Calculated properties

Within r2SCAN+D3(BJ), the Bi_{Se} defect (site 3 of 4) in Mo3TaSe8 (P-6m2, #187) (x_Bi = 3.12%) is found to have a DOS within ~0.4 eV of EF of 0.287 states/eV per atom.
Al2NP (Cm, #8) was studied in B3PW91, where its computed largest eigenvalue gap in the neighborhood of the Fermi level equals 1.372 eV and its computed occupied-unoccupied gap equals 1.372 eV.
The (100) surface of InGaPSb (Pmm2) (18.9 Å film) was studied in sX-LDA, where its CBM depth below vacuum equals 4.27 eV.
The neutral H_{i} defect in Ga5Ir6Hf (Immm, #71) (24-atom supercell, referenced to the pure elements) was studied in DFT-r2SCAN, where its formation energy equals 0.86 eV.
The neutral H_{i} defect in Ru2MnAs (P4/mmm, #123) (32-atom supercell, referenced to the pure elements) was studied in DFT-PBEsol, where its formation energy equals 0.52 eV.
Within DFT (LDA), the Ga_{Mn} defect in a sheet of MnCaCl4 (sublattice concentration 1/6) is found to have a total magnetization of the cell of 26 μB and a largest local magnetic moment (spin contribution) of 4.799 μB.
NbTaO5 (Cm, #8) was studied in DFT-r2SCAN (remark: doubtful: it relaxed to a cell whose proportions differ from the given one's by over 8%), where its effective mass of electrons equals 0.78 m_e.
Within DFT-r2SCAN, the (10-10) surface of Sc8Te (P-62m) (14.5 Å film) is found to have a workfunction of 3.38 eV.
Within r2SCAN+D3(BJ)-ATM, the neutral V_{Cl} defect (site 1 of 2) in Rb4HCl2Br (P2/m, #10) (32-atom simulation cell) is found to have a total magnetization of the cell of 1 μB and a largest local magnetic moment (spin contribution) of 0.023 μB.
Within SevenNet-0+D3(BJ) (machine-learned potential), Zn3STe2 (Imm2, #44) is found to have a K0 of 58 GPa.
Within r2SCAN+SOC, Ca3Sr2Ba2 (001) (P-1, #2) (17.4-Å-thick slab) is found to have a DOS within ~0.2 eV of EF of 1.411 states/eV per atom.
Within mBEEF, La2PtAuGe4 (P-1) (remark: doubtful: it includes the strain energy of another functional's geometry) is found to have an E_f of -0.92 eV atom⁻¹.